DFT results

crystal  symmetry  method  wavelength of the dip in reflectivity [nm]  dip reflectivity R_dip [%]
Y5ZrRu6  Immm  r2SCAN  440  36